RPBE on r2SCAN geometries run on Si2 Ta1 in P6_222, rhodium in an interstitial position (Rh_{i}) (remark: not checked against measurements) finished: heat of solution of Rh from bulk rhodium = 2.08 eV
RPBE on r2SCAN geometries run on Al1 Sc1 in Pm-3m, molybdenum-for-scandium substitution (Mo_{Sc}) (remark: not checked against measurements) finished: solution energy of Mo relative to bulk Mo and bulk Sc = 1.61 eV
optB86b-vdW on r2SCAN geometries run on C1 Nb1 in Fm-3m, germanium-for-niobium substitution (Ge_{Nb}), rich limits from the elemental reference phases or the onset of spontaneous vacancy formation, neglecting secondary compound phases (remark: not checked against measurements) finished: solution energy of Ge under Nb-rich conditions, relative to bulk Ge = 3.34 eV, solution energy of Ge under C-rich conditions, relative to bulk Ge = 3.21 eV
RPBE on r2SCAN geometries run on B2 Zr1 in P6/mmm, rhenium-for-zirconium substitution (Re_{Zr}), rich limits from the elemental reference phases or the onset of spontaneous vacancy formation, neglecting secondary compound phases (remark: not checked against measurements; may not be converged with the cell's size) finished: solution energy of Re under Zr-rich conditions, relative to bulk Re = 3.82 eV, solution energy of Re under B-rich conditions, relative to bulk Re = 0.83 eV